DFT results

| Formula | Symmetry | Case | Method | Remark | Result |
|---|---|---|---|---|---|
| monoclinic hafnium(IV) oxide | - | Ca_Hf–Nb_Hf, charge -2, spin 1/2, about C1 symmetry, nucleus: O with 1 Hf at 1.98 Å, 1 Nb at 1.99 Å and 1 Ca at 2.33 Å, 1.99 Å from the atom with the most spin | HSE06 | the sign means little, as η is near 1 | quadrupole coupling eQVzz/h of ¹⁷O 1.94 MHz; field-gradient asymmetry η 0.96 |
| wurtzite aluminium nitride | - | Ga_Al–Zn_Al, charge +1, spin 1, about Cs symmetry, nucleus: Al with 4 N at 1.87 to 1.91 Å, 1.91 Å from the atom with the most spin, mean of 2 alike | PBEsol on HSE06 geometries | - | quadrupole coupling eQVzz/h of ²⁷Al 3.87 MHz; net spin on the atom (in its Voronoi cell) 0.001 electrons |
| pristine (110) facet of Ta | - | ordered monolayer of the alcohol C18H38O (R-OH → RO* + ½ H2, R = octadecyl), grafting density 5.21 molecules/nm², 2 per simulation cell | r²SCAN+rVV10 on rev-vdW-DF2 geometries | not checked against measurements | reaction energy per molecule (from the uncoated surface and the gas, negative if favourable) -3.77 eV; work function of the uncoated surface 5.00 eV |
| aluminium arsenide (AlAs) | F4̄3m | fully relaxed (001)[110] shear deformation | HSE06 on r²SCAN geometries | the same calculation in r2SCAN missed its lab check | ideal shear strength (estimated at r2SCAN's peak strain) 13.5 GPa |
| Si-Si bond cleavage in SiF₃-SiH(SiH₃)₂ (a cluster model of silicon) by OH⁻ in aqueous solution | - | 3 additional explicit water molecules, 1 M etchant, associative mechanism | r²SCAN-D4/SMD//B3LYP-D4 | this method missed its lab check | Gibbs energy of the first intermediate relative to the separated reactants (adduct, 25 °C) -72.7 kJ/mol; Gibbs energy of the second transition state relative to the separated reactants (Si-Si breaks, 25 °C) -23.2 kJ/mol; Gibbs energy of the second intermediate relative to the separated reactants (with the bond broken and a new group on the center, 25 °C) -44.1 kJ/mol; Gibbs energy of the third intermediate relative to the separated reactants (with the bond broken and a new group on the center, 25 °C) -32.3 kJ/mol; Gibbs energy of the product complex relative to the separated reactants (25 °C) -163.1 kJ/mol |
| first intermediate in the aqueous oxidation of the Ge-Si bond of Ge(SiH3)(OH)2-SiH3 (a cluster model of SiGe) by HO2⁻ | - | 2 further explicit waters, etchant at 1 mol/L, multistep oxidation; at this point: with the bond whole | ωB97M-V/SMD//B3LYP-D4 | - | Ge-Si Wiberg bond order (bond to the leaving group) 0.57; intrinsic atomic orbital charge on the central Ge 0.63 e; intrinsic atomic orbital charge on the leaving Si 0.76 e |
| LaF3(0001) | - | reaction La(CF3COO)2* + F* → La vacancy + LaF(CF3COO)2(g) at a top La atom (originally bonded to 9 F), 1.33 nm² cell | RPBE//r²SCAN+rVV10 | not checked against measurements | desorption energy of the etch product 2.09 eV |
| gas-phase abstraction Ru(MeCp)2 + O → Ru(cyclo[C(CH2)CHCHCHCH])(MeCp) + OH | - | - | ωB97X-D3(BJ) | - | C-H distance (reacting bond in the first reactant) 1.10 Å; C-H Mayer bond order (reacting bond in the first reactant) 0.96; Hirshfeld charge on the Ru in the first reactant 0.30 e; Hirshfeld charge on the C at the reaction site in the first reactant -0.11 e |
| SiO2 on 4H-SiC(1-100) | - | Si atom (bonded to 3 O at 1.66 to 1.71 Å and 1 Si at 2.48 Å; 1.3 Å from the defect's centre; 5.4 Å into the amorphous SiO2 from the interface) at an O vacancy (charge 0; 5.4 Å into the amorphous SiO2 from the interface) in a stack | r²SCAN ΔSCF on HSE06 geometries | atoms' shifts narrowly missed their lab check; one small model of the interface; the frozen core made Si's shifts 12% too large in test molecules | core-level Si 2p binding-energy shift (relative to the same atom without the defect) -0.79 eV |
| aqueous [RuO(SO4)(H2O)4] | - | octahedral, triplet, ligand bound by 1 sulfuryl O; ligand, in any protonation state: sulfate | B3LYP-D4/C-PCM with no outer waters | - | O-H bond length of the most positive H 0.974 Å; zero-point energy 323.2 kJ/mol; coordination number of Ru 6 |
| gaseous Rh(C6H8)(C5H4Me) (C6H8 has SMILES C1=CCCC=C1) | - | from the P21/c structure with 4 formula units per primitive unit cell, hypothetical, modelled on the Ir analogue's crystal packing | rev-vdW-DF2 | - | lowest harmonic wavenumber 26 cm-1 |
| Mo₃Al | Pm3̄n | Pd_Mo center | RPBE on r²SCAN geometries | not checked against measurements | solution energy (against bulk Pd and bulk Mo) 0.84 eV |
| pristine NiAl(110) | - | ordered monolayer of the phosphonic acid C6H2F5O3P (R-PO(OH)2 → RPO3H* + ½ H2, R = pentafluorophenyl), grafting density 2.89 molecules/nm², 1 per simulation cell | rev-vdW-DF2 | - | mean number of bonds to the surface 2 per molecule; mean bond length from the molecule's O to the surface's Al 1.90 Å |
| monoclinic gallium sesquioxide | - | Be_Ga–S_O, charge -1, on the Ga site with 4 O at 1.84 to 1.87 Å and the O site with 3 Ga at 1.84 to 1.94 Å, atom: Be with 3 O at 1.62 to 1.68 Å and 1 S at 2.13 Å, part of the defect | PBEsol ΔSCF on r²SCAN geometries | such values missed their lab check, which had only other elements | core-level Be 1s binding-energy shift (relative to Be on Ga's site at charge -1) -0.22 eV |
| amorphous Ga-Zn-O with Ga:Zn = 1:5 | - | O atom (bonded to 4 Zn at 1.92 to 2.12 Å), undefected host, quenched structure no. 5 | r²SCAN with semicore states | such values missed their lab check; a learned potential made the glass | quadrupole coupling C_Q of ¹⁷O -1.81 MHz |
| clean GaN(101̄0) surface | - | surface Ga atom (bonded to 3 N, and to O of the adsorbate; 0.1 Å below the adsorbate-free surface's top heavy atom; one of 2 alike) beside reacted H2O2 (split into HO2 (on Ga) and H (on N)), surface concentration Γ = 1.01 nm⁻² | r²SCAN+rVV10 | other products may be lower | shortest bond length Ga-N 1.84 Å; longest bond length Ga-N 1.94 Å; bond length Ga-O (to the adsorbate) 2.10 Å |
| amorphous indium gallium zinc oxide with an atomic ratio of In:Ga:Zn = 3:2:1 | - | Zn atom (bonded to 4 O and 1 H; to 4 O without the defect; 2.08 Å from the defect) at interstitial H (charge -1; as H on metal; nearest metals In at 1.8 Å, Zn at 2.1 Å, Ga at 2.7 Å, Zn at 3.1 Å and Ga at 3.5 Å) | r2SCAN | not checked against measurements; a learned potential made the glass; usually not the lowest form at this charge; without the cell's charged background, about 0.2 eV higher per unit of positive charge; with the core hole its sign may differ | initial-state Zn 1s binding-energy shift (relative to its element's mean in the defect-free film) 0.14 eV; initial-state Zn 1s binding-energy shift (relative to the same atom without the defect) -0.21 eV |
| Si0.5Ge0.5(100)-(2×1), with one H on each dimer atom, then modified (added O: 0.8 per nm²) | - | recoil ejection of SiHO from the surface, kick along the outward normal to the group SiHO as a whole with ligands that it shared with its neighbours, which has 1 Si-Si, 1 Si-Ge and 1 O-Si bonds to the surface and whose Si lies 1.38 Å below the highest atom, 1.22 nm² cell at 0 K, one trajectory after a recoil of 10.59 eV | r²SCAN molecular dynamics | - | magnetic moment within the SiHO's atomic spheres (at 8.12 fs) 0.00 μB; magnetic moment within the SiHO's atomic spheres (at 17.01 fs) 0.00 μB; magnetic moment within the SiHO's atomic spheres (at 27.51 fs) 0.00 μB; magnetic moment within the SiHO's atomic spheres (at 41.01 fs) 0.02 μB; magnetic moment within the SiHO's atomic spheres (at 54.51 fs) 0.00 μB; magnetic moment within the SiHO's atomic spheres (at 71.01 fs) 0.00 μB |
| P-4m2 InAlP₂ doped with 1.4×10^21 cm^-3 Si on P sites (6.25% substitution) | - | atomically ordered alloy, neutral dopants on a regular lattice, r2SCAN cell of the dopant-free crystal, SOC off | TASK on r²SCAN geometries | not checked against measurements | dopant scattering potential for holes (rms matrix element times cell volume, between states 0.78 Å⁻¹ apart and 0.21 eV from the band edge) 190 eV Å³ |
| WF₆ adsorbed on GaAs(110) with one OH on each top Ga and one H on each top As | - | molecular adsorption, coverage 0.74 nm⁻² | r²SCAN+rVV10 | the surface is metastable, as it has a lower form; at best metastable, as a reacted form is lower in r2SCAN+rVV10 | shortest bond from adsorbate W to surface O 2.02 Å; shortest hydrogen bond (O-H···F, from the surface's H to the acceptor) 2.10 Å; largest change in W-F bond length on adsorption 0.147 Å |
| (Sc, Li) co-doped anatase TiO₂ (1 Sc_Ti + 1 Li_i in 16 f.u.) | - | lowest-energy configuration found, zero stress, space group Pmm2, ideal anatase axes a ≤ b | PBEsol | not checked against measurements; includes local shifts around the defects | mean polar displacement of Ti along a 0.000 Å; mean polar displacement of Ti along b 0.000 Å; mean polar displacement of Ti along c 0.001 Å; ionic polarization from formal charges 0.9 μC/cm² |
| α-cristobalite SiO₂(101) with a single-silanol density of 4.9 nm⁻² | - | band of the antisymmetric C-H stretch of CH3 bonded to O (6 modes per cell) at the reacting site after the step Hf-O-H* + Ti(OMe)4 → Hf-O-Ti(OMe)3* + MeOH (earlier: HfCl4 binds at O-H and loses Cl as HCl, then H2O replaces the grafted group's Cl with OH, releasing HCl (three times)), computational cell 1.6 nm² in area | rev-vdW-DF2 | not checked against measurements; the product may have lower forms | infrared intensity (per cell, field normal to the surface) 38 km/mol |
| corundum (aluminum(III) oxide) | - | Hf_Al–Zr_Al, minimum-energy configuration at every charge state | r2SCAN | the supercell may bias an open shell's anisotropy; not checked against measurements | slope of the formation energy with tensile biaxial strain in the (001) plane (charge +1, Fermi level at the valence band top) -573 meV/%; slope of the formation energy with tensile strain under uniaxial stress along [100] (charge +1, Fermi level at the valence band top) -202 meV/% |
| hydroxylated (0001) surface of hexagonal La₂O₃ with 10.0 OH groups per square nanometer | - | band of the O-H stretch of hydrogen-bonded OH bonded to two La and Mo (one mode per cell) at the reacting site after the step O-H* + MoO2Cl2 → O-MoO2Cl* + HCl, computational cell 1.2 nm² in area | rev-vdW-DF2 | one of several forms of this termination; the product may have lower forms | mean length of the stretching bonds 0.986 Å |
| Si₄O₅N₂/Si(001) | - | Si atom (bonded to 1 O at 1.59 Å and 3 Si at 2.35 to 2.36 Å; bonded to the added O; 0.9 Å into the Si from the interface) at a Si dangling bond (backed by three Si, a model of the Pb1 centre) with added O (charge -1; 0.2 Å into the Si from the interface) in a stack | HSE06 ΔSCF | atoms' shifts narrowly missed their lab check; one small model of the interface; the frozen core made Si's shifts 12% too large in test molecules | core-level Si 2p binding-energy shift (relative to the mean line inside the Si without the defect) 0.00 eV |
| amorphous indium gallium zinc oxide with an atomic ratio of In:Ga:Zn = 2:1:1 | - | O atom (bonded to 3 In; 3.19 Å from the defect) at interstitial H (charge +1; as a hydroxyl; nearest metals In at 2.5 Å, In at 2.5 Å, Ga at 2.5 Å, Ga at 2.5 Å and In at 2.9 Å) | r2SCAN | not checked against measurements; a learned potential made the glass; without the cell's charged background, about 0.2 eV higher per unit of positive charge; with the core hole its sign may differ | initial-state O 1s binding-energy shift (relative to its element's mean in the defect-free film) -0.38 eV; initial-state O 1s binding-energy shift (relative to the same atom without the defect) 0.06 eV |
| polar orthorhombic (Pca21) Hf₀.₇₅Zr₀.₂₅O₂ with Ba on 6.25% of the cation sites and compensating vacancies on 3.12% of the O sites | - | 0 GPa, one Hf₂₃Zr₇Ba₂O₆₂ quasirandom supercell, spatially uniform +P to −P switching, cross-plane oxygen motion through Pbcm | LDA | not checked against measurements | switching barrier 129.3 meV per formula unit; energy of the reversed state relative to the start, with the dopants left in place -3.3 meV per formula unit; spontaneous polarization (half the charge switched along c) 60.4 μC/cm² |
| amorphous Ga-Zn oxide (Ga:Zn = 1:2) | - | Zn atom (with a share of the trapped electrons; neighbours O at 1.97, 2.02 and 2.18 Å; nearest metal Zn at 2.45 Å; 1.6 Å from the defect) at an O vacancy with one H 3.9 Å away (charge -1; as H on metal; the missing O was bonded to 1 Ga and 3 Zn; the metals nearest to the vacant site are Zn at 1.5 Å, Zn at 1.6 Å, Zn at 1.8 Å, Zn at 2.0 Å and Zn at 3.3 Å) | HSE06 ΔSCF on r²SCAN geometries | not checked against measurements; a learned potential made the glass; metals trap two of the electrons, and in HSE06 such forms are almost never as stable as charge +1; without the cell's charged background, about 0.2 eV higher per unit of positive charge | core-level Zn 2p binding-energy shift (relative to its element's mean in the defect-free film) 0.18 eV |
| 2H-moly disulfide | P6₃/mmc | C_S–F_S, 2H polytype, at the measured lattice, charge 0, C3v symmetry, local vibrational mode: the highest of 2 | r2SCAN | - | harmonic wavenumber 643 cm-1; harmonic wavenumber (¹³C in place of ¹²C at the defect's C) 622 cm-1 |
| layered hexagonal (held flat) GaN with Mg on 16.7% of the cation sites and Ge on 16.7% of the cation sites | - | stress-free, one quasi-random Ga32Mg8Ge8N48 cell | r2SCAN | the same calculation in HSE06 missed its lab check | computed band gap (counting any defect levels) 1.4 eV |
| perovskite BaTiO₃:Sc,Nb (1 Sc_Ti + 1 Nb_Ti per 8 f.u.) | - | most stable configuration found, fully relaxed, monoclinic Cm, pseudocubic a ≤ b ≤ c | r²SCAN+rVV10 | this method missed its lab check; the cell is polar, so this may be a frozen ferroelectric's response | soft-mode frequency along a 116 cm-1; soft-mode frequency along b 116 cm-1; soft-mode frequency along c 161 cm-1; soft-mode share of the ionic permittivity along a 0.12; soft-mode share of the ionic permittivity along b 0.12; soft-mode share of the ionic permittivity along c 0.12 |
| substitutional Sn on the Zr site in amorphous ZrB₂ | - | mean value over the sites sampled | r2SCAN | not checked against measurements; a learned potential made the glass; some hops end in hardly any well; some hops differ from the host atom's; sites were chosen for an easy hop of the host's atom | activation energy of the vacancy hop relative to Zr's own (barrier difference less binding) -1.03 eV |